Simulation summary

TiCl4 adsorbed on amorphous Al2O3 with 7.2 OH per nm², coverage 0.90 per nm², intact; HSE06-D3//r2SCAN+rVV10 (remark: not checked against measurements; one small patch, and a learned potential made the glass; the surface is metastable, as it has a lower form); adsorption energy (negative if bound): -1.75 eV
vapor-phase Fe(CO)4(NH3) splitting into neutral Fe(CO)4 and NH3 fragments; ωB97M-V//ωB97X-D3(BJ) (remark: not checked against measurements; the double hybrid and the other functionals disagree; a ground state's spin is unsure); D_0: 0.88 eV
Mo substituting for Si at the metastable form of the coincidence interface of tetragonal MoSi2(110) with O-terminated α-quartz SiO2(0001), substituting on the most open Si site, one antisite atom per 1.59 nm², matched at 9:7 surface cells, rotated by 19°, SiO2 strained by 4.4% and 4%; r²SCAN (remark: not checked against measurements; an idealized interface, with no sites tried inside the SiO2; the partner has distorted; the clean interface may be only metastable; the host has moments that may be an artifact); solute segregation energy, referenced to a substitutional site in bulk MoSi2 (negative values favour segregation): -1.95 eV
gas-phase ion-pair formation e⁻ + MoCl3(NEt2) → MoCl2(NEt2)⁺ (rearranged) + Cl⁻ + e⁻; B2GP-PLYP-D3(BJ)//ωB97X-D3(BJ) (remark: not checked against measurements); thermodynamic energy threshold E_thr at 0 K: 7.51 eV
the aqueous oxidation of the Si-Si bond of SiH3-SiH3 (a cluster model of silicon) by H2O2 with NH3, 3 further explicit waters, etchant at 1 mol/L, its parts already together, multistep oxidation; ωB97M-V/SMD//B3LYP-D4 (remark: this method missed its lab check); largest free energy barrier at 25 °C measured from the reactants or any preceding minimum: 86.2 kJ mol⁻¹; log10 of the Eyring rate constant per bond (s⁻¹) at 25 °C and 1 M preassociated etchant: -2.3
the aqueous equilibrium [Cr(H2O)6]³⁺ + H3SiO4⁻ ⇌ [Cr(H3SiO4)(H2O)5]²⁺ + H2O, ligand, in any protonation state: silicate; PBE0-D3(BJ)/SMD//B3LYP-D4 with no outer waters (remark: the same calculation in ωB97M-V/SMD missed its lab check; the method's mean absolute error on like measurements is 8.8 log units); log₁₀ K_bind (25 °C): 21.3
amorphous InGaZnO4 generated with a cooling rate of 270 K/ps, Ga atom (neighbours O at 1.84, 1.85, 1.87 and 1.88 Å; nearest metal Ga at 3.07 Å; 3.31 Å from the defect) at an O vacancy (charge +1; the missing O was bonded to 2 In and 1 Ga; nearest metals In at 1.1 Å, In at 2.4 Å, Ga at 2.9 Å, Ga at 3.3 Å and Zn at 3.7 Å); LAK on r2SCAN geometries (remark: a learned potential made the glass; the structure isn't a minimum in HSE06; this form is never the stable one in HSE06); s-projected atomic spin population (PAW sphere): 0.002 electrons; p-projected spin density integrated over the atomic PAW sphere: -0.001 electrons; d-orbital spin population in the atom's PAW sphere: 0.002 electrons
wurtzite GaN in P63mc, interstitial Mo; HSE (remark: a lower state may be missing; this method missed its lab check on levels); ZPL position for electron capture by a center of charge +3: 1.68 eV; reorganization energy for electron capture by the q = +3 defect: 0.62 eV; mean phonon energy E_ph for capture of an electron by the +3 charge state: 66 meV; lower limit of the Huang-Rhys parameter for electron capture at q = +3: 9.4; configuration-coordinate crossing-point barrier for electron capture by the +3 charge state: 0.45 eV; photoluminescence peak energy for radiative recombination of a conduction-band electron with the defect in charge state +3: 1.06 eV